Simulation summary

TASK on r2SCAN geometries run on Hf-doped InGaZnO₄ (R3m, 6.25% of In sites, 7.7×10²⁰ cm⁻³), crystal with Ga and Zn in separate layers, periodic array of neutral dopants, at the undoped r2SCAN lattice, site symmetry 3m, no spin-orbit coupling (remark: not checked against measurements; another form is close in energy, and other methods may prefer it) finished: dopant-induced VB edge shift (host-core reference) = 0.003 eV, retained spectral weight at the valence band maximum (VBM) = 99 %, Hf contribution to the valence band maximum = 0.0 %, EC(doped) − EC(undoped) with the host cores aligned = -0.002 eV, spectral weight PKm(k) of the conduction band edge state = 99 %, Hf share of the CB edge = 0.6 %
LAK on r2SCAN geometries run on SiGe (space group F-43m) doped with 8.7×10²⁰ cm⁻³ Sn occupying 3.7% of the Ge sublattice, atomically ordered alloy, neutral dopants on a regular lattice, r2SCAN cell of the dopant-free crystal, SOC off (remark: not checked against measurements) finished: dopant-induced VB edge shift (host-core reference) = 0.040 eV, retained spectral weight at the valence band maximum (VBM) = 98 %, Sn contribution to the valence band maximum = 4.6 %, EC(doped) − EC(undoped) with the host cores aligned = 0.005 eV, spectral weight PKm(k) of the conduction band edge state = 99 %, Sn share of the CB edge = 2.2 %